{"formula": "hexagonal Ba3SeTe2", "sg": "P-6m2", "case": "ordering with P-6m2 symmetry, 19% of pairs unlike", "xc": "PET-OMat-S (machine-learned potential)", "relative energy taking the P-6m2 atomic ordering with 38% unlike-species pairs as zero [meV atom⁻¹]": -12.62}